When Cr<sub>In</sub> in InCdPSe [R3m] is calculated with the study of a defect (r2SCAN+rVV10, against HSE06's band edges), the formation energy of the defect with the Fermi level at mid-gap, under growth conditions that favour it is 1.77 eV.